Simulation summary

MgNiSi (space group Pnma, no. 62) by r²SCAN → ratio of the second-greatest to the greatest of the three principal plasma energies 0.82, share of sunlight that a flat surface absorbs 39 %, transmittance of daylight through a film 10 nm thick 35 %, plasmonic quality −ε1/ε2 at 532 nm 0.20, reflectance at 532 nm 50 %, contrast of the reflectance between polarisations at 532 nm 13 points
monoclinic GaAlO3 (space group C2/m), temperature: 300, grain: 20 by HSE → lattice thermal conductivity in its best direction at 300 K by the Boltzmann equation in HSE06 34.71 W/(m K), mean lattice thermal conductivity with one isotope of each element at 300 K by the Boltzmann equation in HSE06 26.15 W/(m K), share of the heat-carrying phonons' scattering that is by four-phonon collisions at 300 K by the Boltzmann equation in HSE06 3.0 %, free path beyond which half of the heat is carried at 300 K by the Boltzmann equation in HSE06 70.6 nm, lattice thermal conductivity along a at 300 K by the Boltzmann equation in HSE06 19.37 W/(m K), lattice thermal conductivity along b at 300 K by the Boltzmann equation in HSE06 34.71 W/(m K)
Ag2ZnSiTe4 (space group Pmn21), temperature: 600, bands: hse06, doping: 19 by Boltzmann transport with scattering in proportion to the density of states (r2SCAN's bands fitted to HSE06's, with spin-orbit coupling) → Seebeck coefficient with 10¹⁹ electrons per cm³ at 600 K, with scattering in proportion to the density of states -97 μV/K, Seebeck coefficient with 10¹⁹ holes per cm³ at 600 K, with scattering in proportion to the density of states 215 μV/K
Zn2AuInTe4 (space group I-4), temperature: 300 by Boltzmann equation in PET-MAD, on a structure that the potential relaxed and DFT didn't → mean width of the phonons, as a share of their frequency, at 300 K by the Boltzmann equation in a learned potential 17.40 %
Ba₂Ga₃Zn₅ (space group Amm2, no. 38) by r²SCAN → shear modulus 30 GPa, Young's modulus 76 GPa
B₃GeNa (space group Pa3̄, no. 205) by r²SCAN → net magnetic moment 0.00 μB/atom
BaLi₂O₈W₂ (space group P2₁/c, no. 14), (102)-oriented surface by r²SCAN → surface energy 0.29 J/m2
Li₃Lu₂O₅Rb (space group Cmcm, no. 63) by HSE → volume 12.7 Å³/atom